Simulation summary

With DD-PBE0 on HSE06 geometries, we obtain for the Cl–Li complex (Cl_O–Li_Ga) in beta-Ga2O3 (space group C2/m) (charge +1, spin 1, on the Ga site with 4 O at a mean 1.84 Å and the O site with 3 Ga at a mean 1.91 Å, about Cs symmetry, nucleus: Cl with 1 Li at 2.24 Å and 2 Ga at 2.35 Å, part of the defect, 3.01 Å from the atom with the most spin) a ³⁵Cl nuclear quadrupole coupling constant e²qQ/h of 15.6 MHz and a net spin within the atom's Voronoi cell of 0.021 electrons.
Calculations on an O atom (neighbours Zn at 1.92 Å (which has 3 O), Zn at 1.96 Å (4 O), Zn at 2.03 Å (3 O), In at 2.35 Å (5 O); 2.66 Å from the defect) at an O vacancy (charge 0; the missing O was bonded to 1 Ga and 3 Zn; nearest metals Zn at 1.4 Å, Ga at 1.6 Å, Zn at 2.4 Å, Zn at 2.6 Å and Zn at 3.3 Å) in In-Ga-Zn oxide (amorphous, 1:3:6 metal atomic ratio) with LAK on r2SCAN geometries (remark: such values missed their lab check; a learned potential made the glass; includes a lasting rearrangement of the glass) yield a NQCC C_Q for ¹⁷O of -3.83 MHz and an asymmetry parameter η of the electric field gradient tensor of 0.17.
With RPBE//rev-vdW-DF2, we obtain for the reaction Al(iPr-amd)(C2H5)2* → Al(iPr-amd)(C2H5)* + C2H5* on Al-terminated NiAl(100) (iPr-amd: N,N'-diisopropylacetamidinate) a transition-state energy relative to the gas-phase reactant of 0.82 eV.
Calculations on a Sr-for-Zr substitution in ordered Hf0.5Zr0.5O2 (space group Cmmm) with r2SCAN with HSE06 band edges + a polaron self-interaction correction (remark: such peaks were too low in GaN) yield a free-to-bound emission peak (radiative electron capture, initial q = -1) of 3.16 eV.
Calculations on CH3 adsorbed on Ni-precovered (15.6 nm⁻²) Si-terminated NiSi2(111) (slab cell with a surface area of 1.15 nm²) with RPBE//rev-vdW-DF2 (remark: the same calculation in rev-vdW-DF2 missed its lab check on clean surfaces) yield a ΔE_ads (negative for stable adsorption) of -1.36 eV and a shift in adsorption energy vs. the clean surface (positive if weaker) of 0.92 eV.
Calculations on the vacancy–Li complex (Va_Si–Li_i) in diamond cubic Si (charge +1, spin 1, about C3v symmetry, nucleus: Li with 3 Si at 2.48 to 2.49 Å, part of the defect, 2.48 Å from the atom with the most spin) with DD-PBE0 on HSE06 geometries yield a ⁷Li isotropic hyperfine coupling constant of 16.2 MHz, a lithium-7 axial hyperfine parameter (A∥ − a_iso)/2 of -2.25 MHz, a nuclear quadrupole coupling constant of lithium-7 of -0.13 MHz and a net spin within the atom's Voronoi cell of 0.274 electrons.
With optB88-vdW//rev-vdW-DF2, we obtain for splitting of CHCHCCO* into co-products CHCHC* and CO* on the (100) face of iridium (remark: not checked against measurements) an energy of reaction with all species adsorbed separately of -0.68 eV.
With HISS, we obtain for Au on Zr's site in monoclinic ZrO2 (space group P21/c) (net spin 0 μB at charge +1 and 1 μB at charge 0) (remark: one charge is never the lowest (negative U); this method missed its lab check) a (+/0) defect level above the top of the valence band of 2.17 eV and a (+/0) defect level below the bottom of the conduction band of 3.97 eV.